Compound & Space group & Theory & Result \\
\hline
Cr$_{3}$Mo$_{5}$ & Cmmm & r²SCAN & mean net atomic charge of Mo from Bader analysis -0.13 e; mean net atomic charge of Cr from Bader analysis 0.22 e \\
Cu2TbLiP2 & P-3m1, trigonal & r²SCAN & mean net atomic charge of Li from Bader analysis 0.86 e; mean net atomic charge of Tb from Bader analysis 1.69 e; mean net atomic charge of Cu from Bader analysis 0.04 e; mean net atomic charge of P from Bader analysis -1.32 e \\
CaBa$_{3}$ & P2/m & r²SCAN & mean net atomic charge of Ba from Bader analysis 0.20 e; mean net atomic charge of Ca from Bader analysis -0.59 e \\
InBiFr$_{2}$I$_{6}$ & Fm$\bar{3}$m & r2SCAN+rVV10 & mean net atomic charge of Fr from Bader analysis 0.87 e; mean net atomic charge of Bi from Bader analysis 1.07 e; mean net atomic charge of In from Bader analysis 0.72 e; mean net atomic charge of I from Bader analysis -0.59 e \\